ordered InAs$_{0.75}$Sb$_{0.25}$ [P3m1] by PET-OMat-S (machine-learned potential) -> volume 31.4 A^3/atom
orthorhombic tridymite (SiO$_2$) [C222$_1$] by DFT (r2SCAN) (remark: doubtful) -> hole effective mass (harmonic mean over directions) 2.424 mₑ
Y166 (YMn₆Sn₆) [P6/mmm], -1.2% axial strain in the [0001] direction by SevenNet-l3i5 (machine-learned potential) -> volume 17.7 A^3/atom
Fe$_3$CoNi$_2$ [C2/m] by SevenNet-0 (machine-learned potential) (remark: without LO-TO splitting) -> highest-frequency Γ mode without LO–TO splitting 268 cm⁻¹
Al$_3$P$_2$As [P3m1] by DFT (PBE) (remark: without LO-TO splitting) -> highest-frequency Γ mode without LO–TO splitting 427 cm⁻¹
ordered Sn$_{0.1}$Si$_{0.4}$Ge$_{0.5}$ [I$\bar{4}$], uniaxial strain ε = +0.8% along [001] by PET-OMat-S (machine-learned potential) -> E(ε) − E(0) 0.387 meV per atom, uniaxial tensile stress (negative in compression) 0.688 GPa
ordered W$_{0.5}$Mo$_{0.5}$N [Pnnm], (001) biaxial strain, ε = +0.8% by DFT (PBE) -> volume 10.3 A^3/atom
SbVS$_4$ [P$\bar{6}$m2] by DFT (LDA) -> electronic density of states near the Fermi level (within about 0.2 eV) 0.631 states/eV per atom, spin polarization ratio near the Fermi energy -26.86 %, largest local magnetic moment (spin contribution) 0.725 μ_B
Sn$_3$As$_4$ [Fd$\bar{3}$m] by PET-MAD-S 1.6 (machine-learned potential) -> total-energy difference E − E_P63/m -38.89 meV per atom
SrCa2F6 [I4/mmm] by DFT (PBE) -> incompressibility 73 GPa
In$_2$CO [R3m] by rSCAN -> electronic density of states near the Fermi level (within about 0.2 eV) 0.196 states/eV per atom
NaBiSe2 [Fd-3m] by rev-vdW-DF2 -> CBM effective mass 0.24 mₑ